According to r²SCAN + transition-state theory with a kT/h prefactor, an O-vacancy center near the dielectric/semiconductor interface of HfO2/SiO2/s-Si0.75Ge0.25(001) (strained to Si) (0.3 Å into the Si0.75Ge0.25 from interface 1, the upper (001) face of Si0.75Ge0.25 against SiO2, total charge 0, reaction: among the atoms of Si-Si + HCl, a step that breaks Si-Si and O-H and forms Si-H and Si-H) (remark: one path at one site in one model; a more direct path may be much lower; not checked against measurements) has an order of magnitude, log10(k/s⁻¹), of the forward rate with zero-point vibrational energy correction at 125 °C of -8.1 and an order of magnitude, log10(k/s⁻¹), of the forward rate with zero-point vibrational energy correction at 400 °C of 0.7.
According to ωB97X-D3(BJ), gaseous MoO2Cl2(OMe2)⁻ (doublet, in loosely held pieces, anion of: dichloro(dimethyl ether)dioxomolybdenum) has a ZPE correction of 2.437 eV.
According to LAK on r²SCAN geometries, an In atom (neighbours O at 2.09, 2.18, 2.19, 2.34, 2.34 and 2.40 Å; nearest metal Ga at 2.99 Å; 5.04 Å from the defect) at an O vacancy (charge +1; the missing O was bonded to 2 In and 1 Zn; nearest metals In at 2.1 Å, Zn at 2.5 Å, In at 2.5 Å, Ga at 3.1 Å and Ga at 3.6 Å) in InGaZnO4 (amorphous, low density, 4.75 g/cm³) (remark: a learned potential made the glass; this form is never the stable one in HSE06) has a spin-up minus spin-down s-electron count in the atomic PAW sphere of 0.008 electrons, a p contribution to the atom's net spin in its projector augmented-wave (PAW) sphere of 0.007 electrons and a d-projected spin population within the atomic PAW sphere of 0.001 electrons.
At the ωB97X-D3(BJ) level, the reaction MoOF4(g) + SiH4(g) → MoO(SiH3)F3(g) + HF(g) shows a reaction entropy change ΔS at 298 K and a pressure of 1 bar of 21.0 J/(mol K) and a ΔZPE of reaction of 0.9 kJ/mol.
According to r²SCAN on r²SCAN+rVV10 geometries, a C atom (in C4H12HfO4; bonded to 3 H and O; C-O 1.45 Å) of reacted Hf(OMe)4 (turned into C4H12FHfO4 (with F from the slab, on Si)) on β-Si3N4(0001) with 6.0 F and 6.0 NH per nm² (0.67 nm⁻² coverage) (remark: other products may be lower) has a Bader atomic charge q(C) in the electronic ground state of 0.40 e, a C Bader charge (core-hole state, incl. hole charge) of -0.61 e and an extra electrons in the adsorbate's Bader volumes with the core hole relative to the ground state (overestimate of charge transfer) of 0.13.
At the HSE06-D3(BJ)//r²SCAN+rVV10 level, the reaction O-H* + Ru(tmm)(CO)3 → O-Ru(CO)3(tmm·H)* (Ru(tmm)(CO)3 = tricarbonyl(trimethylenemethane)ruthenium) on hydroxylated monoclinic ZrO2 (-111) surface with a bridging OH density of 4.5 nm⁻² (in-plane cell area 1.33 nm²) (remark: r2SCAN+rVV10 missed its lab check on barriers; a lower path may exist) shows an ETS − EIS, with the adsorbed state as initial state (IS) of 1.07 eV and a ΔETS (vs. separated reactants) of 0.19 eV.
According to B3LYP-D4/C-PCM, the first transition state in the aqueous oxidation of the Si-Si bond of Si(OSiH3)(SiH3)2-SiH3 (a cluster model of silicon under its native oxide) by H2O2 (3 further explicit waters, etchant at 1 mol/L, multistep oxidation; at this point: Si-O forms and 2 H transfers) has a distance between the central Si and the leaving Si of 2.355 angstrom, an unsigned wavenumber of the imaginary mode of 463 cm⁻¹, a silicon–oxygen separation along the forming bond of 2.018 angstrom and a bond angle between the attacking and departing groups of 85 °.
At the rev-vdW-DF2 level, adsorbed CH3C(CH2)CH3 on W(110) (remark: this method missed its lab check on binding energies) shows a Gibbs adsorption energy within the harmonic approximation at 200 °C and 10 Pa of -0.43 eV, a Gibbs adsorption energy within the harmonic approximation at 300 °C and 10 Pa of -0.15 eV and a Gibbs adsorption energy within the harmonic approximation at 400 °C and 10 Pa of 0.12 eV.
According to ωB97X-D3(BJ), gaseous B(CH2tBu)Cl2 (name: dichloro(neopentyl)borane) has a ZPE correction of 4.299 eV.
At the rev-vdW-DF2 level, adsorbed SiCH3 on the silicon-terminated (210) surface of TiSi (indexed with b < c < a) shows a shortest C–Ti bond length between adsorbate and surface of 2.60 angstrom, a shortest H–Ti bond length between adsorbate and surface of 2.08 angstrom, a shortest Si–Ti bond length between adsorbate and surface of 2.44 angstrom, a shortest Si-Si bond length at the adsorbate/surface interface of 2.50 angstrom, a maximum C–H bond distance in the adsorbate of 1.14 angstrom and a carbon–silicon bond length in the adsorbate of 1.91 angstrom.
At the transition-state theory on r²SCAN+rVV10 level, tricarbonyl(2,3-dimethylbutadiene)ruthenium adsorbed on a full inhibitor layer of trimethoxy(propyl)silane (bound by Si(nPr)(OMe)3 + H* → SiC5H13O2* + CH4O; 2.8 per nm²), less one molecule per cell, on amorphous SiO2 with 4.1 OH per nm² (1.45 nm² cell) (remark: not checked against measurements; one patch of a glass that a learned potential made; the slab has a lower form; with estimated vibrations) shows an Arrhenius parameter Ea of molecular desorption at 250 °C of 0.79 eV, a log10 of the pre-exponential for desorption of the adsorbed molecule without reaction, in s⁻¹, at 250 °C of 18.4, a log10 of the molecular desorption rate constant in s⁻¹ at 150 °C of 9.0, a log10 of the molecular desorption rate constant in s⁻¹ at 250 °C of 10.9 and a log10 of the molecular desorption rate constant in s⁻¹ at 350 °C of 12.1.
At the harmonic transition-state theory on optB88-vdW//rev-vdW-DF2 level, the reaction Mo(Cp)* + O* → Mo(cyclo[CCHCHCHCH])* + OH* on Mo(110) (remark: the same calculation in rev-vdW-DF2 missed its lab check on barriers; the barrier may be far too high, as the path may not begin at the reactant's lowest pose) shows a log10 of the forward rate constant in s⁻¹ at 200 °C, per site at unit coverages of -2.5, a log10 of the forward rate constant in s⁻¹ at 300 °C, per site at unit coverages of 0.2, a log10 of the forward rate constant in s⁻¹ at 400 °C, per site at unit coverages of 2.1 and a log10(k_rev/s⁻¹) at 300 °C, per site at unit coverages of 7.3.
At the harmonic transition-state theory on RPBE//rev-vdW-DF2 level, the reaction SiH4* → SiH3* + H* on Ru/Si-terminated CsCl-type RuSi(110) (remark: it probably has a faster way to split) shows a log10 k_fwd (s⁻¹) at 200 °C of 9.6, a log10 k_fwd (s⁻¹) at 300 °C of 10.3, a log10 k_fwd (s⁻¹) at 400 °C of 10.8, a log10(k_rev/s⁻¹) at 300 °C, per site at unit coverages of 10.0 and a log10 of the probability of reaction per surface impingement from the gas at 300 °C of 0.0.
At the harmonic transition-state theory on r²SCAN+rVV10//rev-vdW-DF2 level, the reaction AlH3(N(CH3)3)* → AlH2(N(CH3)3)* + H* on Al-terminated θ-CuAl2(001) precovered with 21.9 Cu per nm² (slab cell with a surface area of 1.46 nm²) (remark: the same calculation in rev-vdW-DF2 missed its lab check on clean surfaces' barriers; the surface itself rearranges; the layer rearranges into a lower form than its reference; an adsorbed state may be short-lived; it may split as it lands; the layer has a lower arrangement that the search missed; the barrier may be far too high, as the path may not begin at the reactant's lowest pose; counts from the reactant's rearranged layer; the top may be too high, as its layer is in a higher form than the reactant's; the layer is metastable; may be too fast, as any rise to the separated fragments isn't counted) shows a log10 k_fwd (s⁻¹) at 200 °C of 13.0, a log10 k_fwd (s⁻¹) at 300 °C of 13.1 and a log10 k_fwd (s⁻¹) at 400 °C of 13.1.
According to harmonic transition-state theory on optB88-vdW//rev-vdW-DF2, the reaction Co(tmeda)(C2H5)Cl* + H* → Co(tmeda)Cl* + C2H6* on Al/Co-terminated CoAl(110) (tmeda: tetramethylethylenediamine) (remark: the same calculation in rev-vdW-DF2 missed its lab check on barriers; the program warned about an electronic state) has a log10 of the forward rate constant in s⁻¹ at 200 °C, per site at unit coverages of 1.6, a log10 of the forward rate constant in s⁻¹ at 300 °C, per site at unit coverages of 3.7, a log10 of the forward rate constant in s⁻¹ at 400 °C, per site at unit coverages of 5.1 and a log10(k_rev/s⁻¹) at 300 °C, per site at unit coverages of -5.9.
According to harmonic transition-state theory on optB88-vdW//rev-vdW-DF2, the reaction between adsorbed Al(CH3CH(CH2)CH3)2 and adsorbed TiF4 yielding Al(CH3CH(CH2)CH3)2F and TiF3 adsorbates on aluminum-terminated Al3Ti(110) (remark: the same calculation in rev-vdW-DF2 missed its lab check on barriers; the barrier may be too low, as DFT didn't follow the whole path) has a log10 of the forward rate constant in s⁻¹ at 200 °C, per site at unit coverages of 1.5, a log10 of the forward rate constant in s⁻¹ at 300 °C, per site at unit coverages of 3.5, a log10 of the forward rate constant in s⁻¹ at 400 °C, per site at unit coverages of 5.0 and a log10(k_rev/s⁻¹) at 300 °C, per site at unit coverages of 7.9.
At the ωB97M-V//ωB97X-D3(BJ) level, gaseous ZrFCl⁺ (cation of: chlorofluorozirconium) shows a ground-state multiplicity of 2.
At the r²SCAN+rVV10 level, a shorted capacitor of polar (Pca21) Hf0.5Zr0.5O2 (001) between Rh(110) electrodes (8 cation planes thick, ordered alloy, fcc Rh strained to fit the film, abrupt single-domain model, polarization counted from cubic fluorite, polarized from bottom to top, with one O moved from the film's outermost layer into the electrode at the bottom interface, one per 79 Å², neutral cell) (remark: not checked against measurements; the moved atom left the layer that it was put in) shows a relaxed vacancy–Zr nearest-neighbor distance of 2.27 angstrom, a relaxed vacancy–Rh nearest-neighbor distance of 2.17 angstrom, a relaxed vacancy–O nearest-neighbor distance of 2.46 angstrom, a relaxed vacancy–Hf nearest-neighbor distance of 2.39 angstrom, a distance from the moved O to the nearest Rh (after relaxation) of 1.89 Å and a distance from the moved O to the nearest O (after relaxation) of 2.63 Å.
According to ωB97M-V with measured sublimation enthalpies, the reaction 1/2 [RhCl(PF3)2]2(g) + 1/4 [AlH(CH3)2]2(g) → Rh(s) + 1/2 Al(CH3)Cl2(g) + 2 PF3(g) + 1/2 CH4(g) (remark: this method missed its lab check) has a ΔHr at 298 K of -0.70 eV.
According to rev-vdW-DF2//r²SCAN+rVV10, the etch step *NbF3 + *F → NbF4(g) (the Nb is an adatom, and takes F from the terrace) on Nb(110) with 3.3 F/nm² on the terrace (1.23 nm² slab cell) (remark: not checked against measurements; a higher saddle may lie on the way; the product is barely a minimum) has a barrier for the reverse step, starting from the adsorbed products of 0.00 eV.
At the harmonic transition-state theory on optB88-vdW//rev-vdW-DF2 level, the dissociation of adsorbed CH2CHCHC into adsorbed CHCHCHC and H on Ru(0001) (remark: the same calculation in rev-vdW-DF2 missed its lab check on barriers) shows a log10 k_fwd (s⁻¹) at 200 °C of 9.5, a log10 k_fwd (s⁻¹) at 300 °C of 10.0, a log10 k_fwd (s⁻¹) at 400 °C of 10.4 and a log10(k_rev/s⁻¹) at 300 °C, per site at unit coverages of 6.3.
At the ωB97M-V/SMD//B3LYP-D4 level, the second intermediate in the aqueous cleavage of the Ga-As bond of GaCl2(H2O)-AsH2 (a cluster model of GaAs) by HBr (3 further explicit waters, etchant at 1 mol/L, its parts already together, a path on which the metal first binds the new group; at this point: with the bond whole and a new group other than water on the metal) shows a Ga–As(leaving group) Wiberg bond index of 0.74, a partial charge on the central Ga from IAO population analysis of 0.63 e, an intrinsic atomic orbital (IAO) charge of the departing arsenic of 0.45 e and a Wiberg bond index of the newly formed Ga–Br bond of 0.89.
According to r2SCAN, a Zn atom (neighbours O at 1.95, 2.04, 2.06 and 2.08 Å; nearest metal Zn at 2.92 Å; 4.07 Å from the defect) at an O vacancy holding one H (charge 0; as H on metal; the missing O was bonded to 4 Zn; nearest metals Zn at 1.7 Å, Zn at 2.0 Å, Zn at 2.3 Å, Zn at 2.7 Å and Zn at 3.2 Å) in amorphous gallium zinc oxide with an atomic Ga:Zn ratio of 1:2 (remark: a learned potential made the glass; it may ionize in a larger cell; this form is never the stable one in HSE06) has a spin-up minus spin-down s-electron count in the atomic PAW sphere of 0.002 electrons, a p contribution to the atom's net spin in its projector augmented-wave (PAW) sphere of 0.003 electrons and a d-projected spin population within the atomic PAW sphere of 0.011 electrons.
At the r²SCAN+rVV10 with PBEsol's Born charges and ε∞ level, rutile TiO2 ((101) film at +3% biaxial strain, space group P1, the ideal rutile cell's axes, single domain at 0 K and fixed strain) (remark: this method missed its lab check; r2SCAN+rVV10 missed a lab check of how strain shifts anatase's soft mode; undoped rutile TiO2 comes out much too soft) shows a P_ind normal to the film (E = 1 MV/cm, softer sense) of 17.78 μC cm⁻² and a stored energy density U (E = 1 MV/cm, out of plane, softer polarity) of 9.43 J/cm³.
At the PBE0-D3(BJ)/SMD//B3LYP-D4 level, the aqueous cleavage of the Si-O bond of SiF2-O in the ring SiF2O(SiH2O)3 (a cluster model of SiO2) by HF with H3O⁺ (3 additional explicit water molecules, 1 M preassociated etchant, associative pathway) (remark: this method missed its lab check; the change with temperature is unreliable) shows a log10 of the Eyring rate constant per bond (s⁻¹) at 80 °C and 1 M preassociated etchant of 2.3.
According to RPBE on r²SCAN geometries, the recoil ejection of SiH2 from the surface of Si(111), with one H on each top Si atom, then modified (added H: 3.5 per nm²) (kick along the outward normal to the group SiH2 as a whole, which has 2 Si-Si bonds to the surface and whose Si lies 0.94 Å below the highest atom, 1.15 nm² cell at 0 K) (remark: the same calculation in r2SCAN missed its lab check on differences between elements' cohesive energies) has an energy to remove a neutral SiH2 fragment to infinity without any relaxation of 4.31 eV.
At the PBEsol level, wurtzite AlN containing 29.2 at.% scandium relative to total cations (zero external stress, single Al34Sc14N48 SQS cell, lowest-lying free (unconstrained) switching path found, 48-f.u. cell) (remark: not checked against measurements) shows a ferroelectric switching barrier of 65.4 meV per formula unit.
At the r²SCAN on r²SCAN+rVV10 geometries level, a slab model of the orthorhombic Pca21 HfO2 (101) surface (free-standing, 8 cation layers) (c-axis polarization, per 36 Å² cell: 2 extra OH⁻ on the positive side, 2 extra H⁺ on the negative side) (remark: not checked against measurements; sensitive to the arrangement of H) shows a vacuum-level shift on going from the negatively to the positively polarised face of 0.00 eV.
According to r2SCAN, Au on Ni's site in B2 NiAl [Pm-3m] (remark: not checked against measurements) has a relaxation volume of 8.8 Å³, a slope of the defect formation energy versus biaxial strain in the (001) plane (tensile positive) of -70 meV/% and a strain derivative of the defect formation energy under uniaxial tension along [100] of -21 meV/%.
According to PBE0-D3(BJ), the gas-phase reaction Ba(OH)2 → Ba(OH) + OH has a Ba-O bond distance to the departing ligand in the reactant complex of 2.255 angstrom, a Σ(Wiberg-Mayer bond orders) to the leaving ligand of 0.34, a relaxed stretching force constant of the bond being broken of 178 N/m, a Bader charge of the leaving ligand in the reactant of -0.81 e and an electronic dissociation energy to unrelaxed fragments of 434 kJ/mol.
At the ωB97M-V//ωB97X-D3(BJ) level, the gas-phase dissociation Zr(NMe2)(OH)⁻ → Zr(NMe2)⁻ + OH (remark: not checked against measurements) shows a dissociation energy at 0 K of 5.48 eV.
At the HSE06 on r²SCAN geometries level, an In atom (bonded to 6 O; 3.46 Å from the defect) at an O vacancy holding one H (charge -1; as H on metal; the missing O was bonded to 2 In and 2 Zn; nearest metals Ga at 1.6 Å, In at 1.6 Å, Zn at 2.1 Å, Ga at 3.2 Å and Zn at 3.4 Å) in amorphous InGaZnO_x (In/Ga/Zn molar ratio 3/1/1) (remark: such values missed their lab check, which had only other elements; a learned potential made the glass; it may ionize in a larger cell; metals trap two of the electrons, and in HSE06 such forms are almost never as stable as charge +1) shows a C_Q (e²qQ/h) of ¹¹⁵In of -251 MHz.